| Compound | Case | Method | Smallest-magnitude principal value of the ¹⁴N hyperfine tensor [MHz] | ¹⁴N HFC principal value Aii (second largest in magnitude) [MHz] | Largest-magnitude principal value of the ¹⁴N hyperfine tensor [MHz] | Core-polarization contribution to the ¹⁴N isotropic hyperfine coupling constant [MHz] |
|---|---|---|---|---|---|---|
| w-aluminium nitride | Zn_Al-H_i associate, charge +1, spin 1/2, about Cs symmetry, nucleus: N with 4 Al at 1.89 to 1.91 Å, 2.98 Å from the atom with the most spin, mean of 2 alike | DFT-HSE06 | -1.02 | -1.03 | 7.07 | -2.63 |